Calculated properties

| Formula | Symmetry | Theory | Result |
|---|---|---|---|
| BaLaMnTe<sub>4</sub> | P2<sub>1</sub>/m, No. 11 | r2SCAN+rVV10 | m*<sub>h</sub>,b 0.045 m_e; m<sub>h</sub> at 13° to the (100) plane normal 8.9 m_e; m<sub>h</sub> at 13° to [001] 50 m_e |
| MnAl<sub>5</sub> | Pmma, No. 51 | r2SCAN | average Bader volume of Mn 20.1 Å3; average Bader volume of Al 14.3 Å3 |